HSE06 predicts that the (110) surface plane of tetragonal YSc₄Pd₅ intermetallic in P4/mmm, No. 123 (7.0 Å film) has a density of states N(E) averaged over approximately EF ± 0.2 eV of 0.522 states/eV per atom.
PBEsol predicts that monoclinic HfZr₂TiN₄ (hafnium zirconium titanium nitride) in C2/m, No. 12 has a density of states N(E) averaged over approximately EF ± 0.2 eV of 0.357 states/eV per atom, a polycrystalline shear modulus in the Voigt-Reuss-Hill approximation of 162.1 GPa, an isotropic Young's modulus in the Voigt–Reuss–Hill (VRH) scheme of 405.9 GPa, a polycrystalline Poisson's ratio ν (Hill average) of 0.252, a longitudinal acoustic velocity (polycrystalline average) of 7.504 km s⁻¹ and an aggregate shear-wave velocity VS of 4.322 km s⁻¹.
MVS gives the (111) surface of UIr3 in Pm-3m (11.6 Å film) a density of states N(E) averaged over approximately EF ± 0.2 eV of 1.098 states/eV per atom.
optB86b-vdW gives the (100) surface of CaHf2Ir2 in I4/mmm (8.8 Å film) a density of states N(E) averaged over approximately EF ± 0.2 eV of 0.840 states/eV per atom.